Simulation summary

[r2SCAN+rVV10] KSCN in Pbcm: formation energy from the elements = -0.5 eV atom⁻¹ [experimental value: formation enthalpy = -200.2 kJ/mol (298 K)]
[r2SCAN+rVV10] Cs5Bi4 in C2/m, (001) surface: surface formation energy = 0.2 J m⁻²
[PBEsol] KSrTa2O6 in P4/mmm, tetragonal: formation energy from the elements = -2.9 eV atom⁻¹
[r2SCAN+rVV10] ordered Mg0.2Hg0.8Te in I-4m2, tetragonal: atomic volume = 34 Å^3/atom
[r2SCAN+rVV10] PdSnSe(100) in P213, cubic: surface formation energy = 0.9 J m⁻²
[r2SCAN+rVV10] Pr2N in R-3m, rhombohedral: atomic volume = 25 Å^3/atom
[r2SCAN] Y12Ag5In(110) in Immm, orthorhombic: E_vac − EF = 3.3 eV
[r2SCAN] Y5Ag2Si2 in Cmce, orthorhombic: atomic volume = 25 Å^3/atom